quadruple perovskite Mn4Cu3CaO12(100) slab [#204], top layer CaCu3O4, then 2 O, from the bulk band edges
functional: HSE06
electron affinity χ: 3.88 eV